First-principles data

[r2SCAN+rVV10] bare InP(001)(2×4) mixed-dimer surface, reaction SiH4(g) → SiH3* + H* (dissociative adsorption; SiH3 goes to the P atom and H to the In atom) at the two atoms of one dimer (bare In and bare P), 2.77 nm² cell: net Bader charge of the reacting In atom at the saddle point = 0.52 e, net Bader charge of the reacting P atom at the saddle point = -0.98 e, net Bader charge of the reacting Si atom at the saddle point = 2.60 e, net Bader charge of the reacting H atom at the saddle point = -0.58 e
[r2SCAN+rVV10] unsupported 6-cation-layer Hf0.5Zr0.5O2 (110) slab cleaved from the tetragonal P42/nmc phase, indexed on a 3.6 × 3.6 × 5.2 Å cell, Hf and Zr in alternate planes, with 2 HF taken up on each face per 26 Å² cell (remark: not checked against measurements; it may have no barrier to the lower form; only metastable): average bond length d_avg in cation layer 1 from the surface (mean of both sides of the slab) = 2.173 Å, average bond length d_avg in cation layer 2 from the surface (mean of both sides of the slab) = 2.131 Å, average bond length d_avg in cation layer 3 from the surface (mean of both sides of the slab) = 2.153 Å
[BEEF-vdW on rescaled rev-vdW-DF2 geometries] B substituting for one Co atom 4.0 Å beneath the (0001) surface of ferromagnetic Co (remark: the same calculation in rev-vdW-DF2 missed its lab check on pure metals): substitutional formation energy E_f (μ_B from gaseous BH3 minus 3/2 H2, μ_Co from ferromagnetic solid Co) = 0.20 eV
[transition-state theory on rev-vdW-DF2//r2SCAN+rVV10] clean (0001) surface of ruthenium, trichloro(cyclopentadienyl)hafnium adsorbed on a full inhibitor layer of acetylacetone (enol) (bound by Hacac → C5H7O2* + ½ H2; 2.5 per nm²), 1.57 nm² cell, gas at 10 Pa (remark: not checked against measurements; with estimated vibrations): log10 of the fractional coverage of physisorbed or chemisorbed intact molecules in equilibrium with the gas at 250 °C, not counting reactions = -8.6
[PBE0-D3(BJ)//ωB97X-D3(BJ)] metathesis reaction Si(OCH3)4 + Al(CH3)3 → Si(CH3)(OCH3)3 + Al(CH3O)(CH3)2 in the gas phase (remark: not checked against measurements): enthalpy change from reactants to products at 298 K = -30.7 kJ/mol
[LAK on r2SCAN geometries] non-crystalline InGaZnO4, H atom (of a hydroxyl; nearest O at 0.987 and 1.95 Å; its O has Zn at 2.03 Å (which has 3 O), In at 2.26 Å (5 O), In at 2.27 Å (6 O)) at an O vacancy holding two H (charge +2; as one H on metal and a hydroxyl; the missing O was bonded to 3 In and 1 Zn; nearest metals In at 1.8 Å, Zn at 2.0 Å, In at 2.4 Å, In at 2.6 Å and Ga at 3.5 Å) (remark: such values missed their lab check, which had only other elements; a learned potential made the glass; includes a lasting rearrangement of the glass): ²H quadrupolar coupling constant (C_Q) = 0.235 MHz, EFG asymmetry parameter η = 0.01
[r2SCAN meta-GGA] amorphous indium gallium zinc oxide with an atomic ratio of In:Ga:Zn = 2:1:1, In atom (bonded to 5 O and 1 H; to 5 O without the defect; 2.24 Å from the defect) at an O vacancy holding one H (charge -1; as H on metal; the missing O was bonded to 3 In and 1 Zn; nearest metals Zn at 1.9 Å, In at 2.2 Å, In at 2.2 Å, In at 2.8 Å and Zn at 3.5 Å) (remark: such values missed their lab check, which had only other elements; a learned potential made the glass; it may ionize in a larger cell; metals trap two of the electrons, and in HSE06 such forms are almost never as stable as charge +1): nuclear quadrupole interaction constant C_Q(¹¹⁵In) = 225 MHz, EFG asymmetry parameter η = 0.73
[rev-vdW-DF2] reaction SiH2N(C(CH3)(NCH3))(CH3)* → Me-amd* + SiH2* on Sc/Si-terminated ScSi(010) (axes c < a < b), Me-amd: N,N'-dimethylacetamidinate (remark: this method missed its lab check; the program warned about an electronic state): barrier height from the adsorbed reactant to the transition state = 0.04 eV